DFT results

We ran r2SCAN+rVV10//rev-vdW-DF2 on the reaction Mo(CH3C(CH2)(CH3)N)((CH3)3CN)(N(CH3)2)2* → Mo((CH3)3CN)(N(CH3)2)2* + CH3C(CH2)(CH3)N* on Si-terminated hexagonal MoSi2(10-11) (remark: this method puts whole depositions too far uphill) and found that its reaction energy (each species adsorbed separately) is -0.70 eV.
When the elementary step CCHCHCHCCCH2CO* + * → CH2CCCHCHCHC* + CO* on Rh(211) is calculated with rev-vdW-DF2 (remark: not checked against measurements), the reaction energy (each species adsorbed separately) is -0.89 eV.
We ran r2SCAN+rVV10 on the reaction [C6H6N]* + HfI4 → I* + [C6H6N]HfI3 at a full inhibitor layer of aniline (bound by aniline + OH* → C6H6N* + H2O; 4.2 per nm²), less one molecule per cell, on OH-terminated amorphous HfO2 (6.7 OH nm⁻²) (lateral cell area: 1.19 nm²) (remark: not checked against measurements; in the adsorbed product the ligand only bridges to the surface; one patch of a glass that a learned potential made) and found that its reaction energy (from the separated reactants to the adsorbed products) is -0.05 eV.
We ran r2SCAN+rVV10//rev-vdW-DF2 on the reaction H2* → 2 H* on Ru/Si-terminated CsCl-type RuSi(110) (remark: not checked against measurements) and found that its reaction energy (each species adsorbed separately) is -0.07 eV.
When the reaction Cl* + H* → HCl(g) (recombinative desorption) at neighbouring atoms of two dimers in one row (Si-Cl and Si-H) on Si(001)-(2×1) with spectator H adatoms and a single Sb atom buried directly below the reaction site (2.36 nm² slab cell) is calculated with rev-vdW-DF2//r2SCAN+rVV10 (remark: not checked against measurements), the reaction energy (to the adsorbed products, before desorption) is 1.83 eV.
When splitting of Ti(NH3)Cl* into TiCl* + NH3* on the mixed nitrogen/titanium-terminated TiN(100) surface is calculated with RPBE//rev-vdW-DF2 (remark: this method puts whole depositions too far uphill), the reaction energy (each species adsorbed separately) is 0.43 eV.
We ran rev-vdW-DF2 on the reaction COOH* → CO2* + H* on Al-terminated γ-TiAl(110) (remark: not checked against measurements) and found that its reaction energy (each species adsorbed separately) is -1.04 eV.
We ran optB88-vdW//rev-vdW-DF2 on SiH2Br* → SiH2* + Br* on Mo(110) (remark: not checked against measurements) and found that its reaction energy (each species adsorbed separately) is -1.19 eV.
When the elementary step CH2C(C)CC(CH)CH* + * → CH2C(C)CCCH* + CH* on Ru(10-15) is calculated with optB88-vdW//rev-vdW-DF2 (remark: not checked against measurements), the reaction energy (each species adsorbed separately) is -0.77 eV.
We ran HSE06-D3(BJ)//r2SCAN+rVV10 on the reaction H2O(g) → OH* + H* (dissociative adsorption; OH goes to the Ga atom and H to the N atom) at two bonded surface atoms (bare Ga and bare N) on clean (10-10) surface of GaN (1.32 nm² slab cell) (remark: not checked against measurements) and found that its reaction energy (from the separated reactants to the product) is -2.48 eV.
When the reaction N-H* + MoO2Br2 → N-MoOBr2(OH)* on a-Si3N4 with an areal density of 4.3 per nm² for NH2 and 4.3 per nm² for NH (lateral cell area: 1.16 nm²) is calculated with rev-vdW-DF2//r2SCAN+rVV10 (remark: not checked against measurements; its edge-sharing tetrahedra may be unusually reactive; one patch of a glass that a learned potential made; the product is barely a minimum; the slab has a lower form), the reaction energy (from the separated reactants to the adsorbed products) is -0.62 eV.
We ran ωB97M-V//r2SCAN+rVV10 on the reaction Ru(chd)(CO)2* + H2 → Ru(chd)(CO)(H2)* + CO (with the co-reactant's H-H bond parted) on amorphous SiO2 with 4.1 OH per nm², carrying the product of Ru(chd)(CO)3 → Ru(chd)(CO)2* + CO (lateral cell area: 1.45 nm²) (remark: not checked against measurements; one patch of a glass that a learned potential made; the precursor's own reaction is doubtful; the slab has a lower form) and found that its reaction energy (from the separated reactants to the adsorbed products) is 0.81 eV, its reaction energy (from the separated reactants to the separated products) is 0.95 eV and its desorption energy of the gaseous product is 0.14 eV.
We ran r2SCAN+rVV10//rev-vdW-DF2 on CH3CH(CH3)NCHCNC(CH3)CH3* → CH3CH(CH3)NCHCNC(CH2)CH3* + H* on the Si-terminated NiSi2(111) surface (remark: not checked against measurements) and found that its reaction energy (each species adsorbed separately) is -0.30 eV.
We ran rev-vdW-DF2//r2SCAN+rVV10 on the reaction H* + H* → H2(g) (recombinative desorption) at neighbouring atoms of two dimers in one row (Ge-H and Ge-H) on H-covered Si(001)-2×1, with its top layer of Ge (2.36 nm² slab cell) (remark: not checked against measurements; its electronic state is in doubt) and found that its reaction energy (to the adsorbed products, before desorption) is 1.41 eV and its desorption energy of the gaseous product is 0.12 eV.
We ran optB88-vdW//rev-vdW-DF2 on the reaction CH3CH(CH3)OH* → CH3CH(CH3)O* + H* on Ni(111) (remark: not checked against measurements) and found that its reaction energy (each species adsorbed separately) is -0.66 eV.
When the reaction EtI → C2H4* + I* + H* (in which further bonds part too; EtI = iodoethane) on W(110) (clean surface) (lateral cell area: 1.13 nm²) is calculated with optB88-vdW//r2SCAN+rVV10 (remark: not checked against measurements; other bonds change too), the reaction energy (from the separated reactants to the adsorbed products) is -3.73 eV.
We ran optB88-vdW//rev-vdW-DF2 on splitting of CHCHC* into CHC* + CH* on the mixed aluminum/scandium-terminated Al3Sc(111) surface (remark: not checked against measurements) and found that its reaction energy (each species adsorbed separately) is 0.59 eV.
When SiClF* → SiCl* + F* on the Si-terminated C54-TiSi2(111) surface is calculated with rev-vdW-DF2 (remark: not checked against measurements), the reaction energy (each species adsorbed separately) is 0.30 eV.
When the reaction Al(CH3CH(CH2)CH3)2(hfac)* → Al(CH3CH(CH2)CH3)2* + hfac* on Al-terminated θ-CuAl2(001) (hfac: hexafluoroacetylacetonate) is calculated with r2SCAN+rVV10//rev-vdW-DF2 (remark: this method puts whole depositions too far uphill; the surface itself rearranges), the reaction energy (each species adsorbed separately) is 0.35 eV.
When the dissociation of adsorbed CH3C(CH2)(CH3)N into adsorbed CH3C(CH3)N and CH2 on the Si-terminated Mo3Si(110) surface is calculated with optB88-vdW//rev-vdW-DF2 (remark: not checked against measurements), the reaction energy (each species adsorbed separately) is 0.52 eV.
When the reaction H2* + F* → HF* + H* on Ir(211) is calculated with optB88-vdW//rev-vdW-DF2 (remark: not checked against measurements), the reaction energy (each species adsorbed separately) is -0.51 eV.
When decomposition of adsorbed CCCCC to adsorbed CCCC and adsorbed atomic carbon on Al/Rh-terminated RhAl(110) is calculated with RPBE//rev-vdW-DF2 (remark: not checked against measurements), the reaction energy (each species adsorbed separately) is 1.18 eV.
When the reaction P-O + NH3 → P-NH2 + H-O of one molecule with one P-O bond in phosphosilicate glass (PSG) with P:Si = 1:8 (Si32P4O74 model) (for cleavage of one typical 1.57 Å bond between the P under attack (bound to 4 O) and the departing O (bound to 1 P and 1 Si, bond angle 134°)) is calculated with PBE0-D3(BJ) on r2SCAN+rVV10 geometries (remark: the same calculation in r2SCAN+rVV10 missed its lab check on reaction energies; the glass is a bond-switching model; other bonds change too), the reaction energy (from the free gas and the empty glass, negative if favourable) is 0.25 eV.
We ran ωB97M-V//r2SCAN+rVV10 with a CCSD(T) cluster correction on the etch step (*Si)SiCl3 → *SiCl + SiCl2(g) (SiCl2 leaving; once the site has reacted with 2 HCl) on Si(100)-(2×1) surface with every surface dimer terminated by one H per atom (lateral cell area of 1.18 nm²) (remark: not checked against measurements) and found that its reaction energy (to the adsorbed products, before desorption) is 1.52 eV.